Computed values

compound & case & method & remark & Si 2p BE shift (zero at the mean line inside defect-free Si) [eV] \\
\hline
Si(110)–SiO$_{2}$ interface & Si atom (bonded to 3 Si at 2.34 to 2.38 Å and 1 Sb at 2.62 Å; bonded to the added Sb; 1.0 Å into the Si from the interface) at a Si dangling bond (backed by two O and one Si) with Sb in place of the Si (charge 0; 1.7 Å into the amorphous SiO2 from the interface) in a stack & r²SCAN ΔSCF on HSE06 geometries & atoms' shifts narrowly missed their lab check; one small model of the interface; the frozen core made Si's shifts 12% too large in test molecules & -0.22 \\